HSE06+D3(BJ) predicts that C6H5I2N in P212121 has a calculated band gap of 3.79 eV.
r²SCAN predicts that Li₃MgPd₄Zn₄ in Cm has a calculated band gap of 0.00 eV.
WC gives Cd₂Zn₂Se₃Te in P3m1 (remark: doubtful: it includes the strain energy of another functional's geometry) an energy of formation of -0.49 eV/atom.
rSCAN gives B4P2AsSb in P3m1 (remark: doubtful: it includes the strain energy of another functional's geometry) an energy of formation of -0.06 eV/atom.
r²SCAN gives FeSi in P2₁/c (under uniaxial strain of +0.8% in the [100] direction) a lattice constant a of 4.366 Å, a lattice constant b of 4.393 Å, a lattice constant c of 5.150 Å, a density of 6.420 g/cm³, a mean distance to the nearest neighbour of 2.301 Å and a shortest distance from Si to its first shell of neighbours of 2.301 Å. When unstrained FeSi (cubic, P213) is measured, the density is 6.1 g/cm³ (298 K).
PET-OMat-S (machine-learned potential) predicts that SnGeSi3 in Imm2 has an energy of formation of 0.10 eV/atom.
HSE predicts that ScAgSe₂ in P3m1 has a calculated smallest direct gap of 2.427 eV.
optPBE-vdW predicts that Li₃SbO₄ in C2/m has an energy of formation of -2.02 eV/atom.
GGA-PBEsol gives La₂BiAs in P4/mmm an energy of formation of -1.23 eV/atom.
MS2 predicts that ThCr2Si2-type BaRh2As2 in I4/mmm (+2% uniaxial strain along [001]) has a density of states within about 0.2 eV of the Fermi level of 0.552 states/eV per atom.
PET-OMAD-S (machine-learned potential) predicts that Pd3InSn2 in P63/mmc has an energy of formation of -0.47 eV/atom.
GGA-PBEsol gives Lu₂IrCo in P4/mmm a density of states within about 0.2 eV of the Fermi level of 0.413 states/eV per atom, a mean Fermi velocity of 5.337 10⁵ m/s, a spin polarisation near the Fermi level of 25.60 %, a largest spin moment on one atom of 0.587 μB, a magnetocrystalline anisotropy (positive for an easy axis) of -0.051 meV/atom and a magnetocrystalline anisotropy per volume (positive for an easy axis) of -0.467 MJ/m³.
TASK gives CO₂ in P4₂/mnm a calculated band gap of 9.39 eV.
HLE17 gives GdCdAsO in P4/nmm (-2.4% biaxial strain in the (001) plane, other dimensions held) a net moment of 1.75 μB/atom.
r2SCAN+D3(BJ) predicts that C₇H₅Br₂NO₂ in P1̄ (under uniaxial strain of -2% in the [001] direction) has a longest distance from H to its first shell of neighbours of 1.088 Å.
GGA-PBEsol predicts that RuCoNi₂Si₈ in R3̄m (P = 3 GPa) has a volume of 13.0 Å³/atom.